Computed values

fcc nickel | DFT-PBE | average DOS within approximately ±0.2 eV of the Fermi level 1.696 states/eV per atom | Fermi velocity averaged over the Fermi surface 2.794 10⁵ m/s | spin polarisation of the electronic states near the Fermi level -79.91 % | G$_{VRH}$ 94.30 GPa | Young's modulus E in the Hill approximation 243.7 GPa | C$_{11}$ 274.1 GPa [lab value: shear modulus 77 GPa (approximate), Young's modulus 210 GPa (298 K), C11 250.8 GPa (fcc, single crystal, 300 K)]
AlB2-type NbB2 (P6/mmm), +1.2% biaxial strain in the (0001) plane | PET-OMAD-S (machine-learned potential) (remark: without LO-TO splitting) | highest Γ-point phonon frequency 732 cm^-1
Ba$_{2}$ZrTiO$_{6}$ (barium zirconium titanium oxide) (No. 123), -1% [001] uniaxial strain | DFT-PBEsol | volume per atom 13.5 Å3/atom
Ga$_{4}$SSe$_{2}$Te (No. 8), +2.4% isotropic strain within the (001) plane | DFT (LDA) (remark: doubtful: the gap is so narrow that the bands may be inverted) | hole effective mass m$_{h}$* harmonically averaged over directions 0.259 m_0
HfSb$_{2}$SrTe$_{2}$ (No. 99) | PET-OMat-S (machine-learned potential) | ΔH$_{f}$ -0.73 eV atom⁻¹
TiFe6Si6 (P6/mmm) | DFT-PBEsol (remark: doubtful: it includes the strain energy of another functional's geometry) | ΔH$_{f}$ -0.56 eV atom⁻¹
Ga$_{2}$AlAs$_{3}$ (gallium aluminum arsenide) (No. 20) | PBE+D3(BJ) | volume per atom 23.0 Å3/atom
Tl3Mg (P63/mmc), -1.5% uniaxial strain along [11-20] | DFT-PBE (remark: doubtful) | average DOS within approximately ±0.2 eV of the Fermi level 0.488 states/eV per atom
Ta3Nb3C2As4 (P-3m1) | MACE-MPA-0 (machine-learned potential) | G$_{VRH}$ 48.17 GPa | Young's modulus E in the Hill approximation 132.4 GPa | C$_{11}$ 228.9 GPa | C$_{12}$ 114.9 GPa | C$_{13}$ 166.6 GPa | C$_{33}$ 267.8 GPa
CsLiSnN$_{2}$ (cesium lithium tin nitride) (No. 115) | DFT-PBE | hole effective mass m$_{h}$* harmonically averaged over directions 1.516 m_0
CaNi$_{2}$V$_{2}$O$_{8}$ (calcium nickel vanadium oxide) (No. 148) | DFT-r2SCAN | calculated E$_{CBM}$ − E$_{VBM}$ over the mesh k-points only (may exceed the true E$_{g}$, taken as 0 if below 0.1 eV) 2.31 eV
B$_{4}$Co$_{3}$MnO$_{12}$ (No. 148) | DFT-r2SCAN | magnetic moment per atom 0.50 μB/atom